Computed values

When Ag₃SiTe₄ (I4̄2m, no. 121) (on the lattice of Cu3SiTe4) is calculated with DFT-r2SCAN, the mean density of states in a window of roughly ±0.2 eV centred on E_F is 0.472 states/eV per atom.
When Ta2Pd3Pt3 (Pmmm) is calculated with DFT-r2SCAN, the density ρ is 17.09 g/cm³, the mean nearest-neighbour (NN) spacing is 2.771 Å, the a is 3.917 Å, the length of lattice vector b is 3.920 Å, the lattice constant c is 8.012 Å and the average of the 12 shortest interatomic distances from the Ta site is 2.792 Å.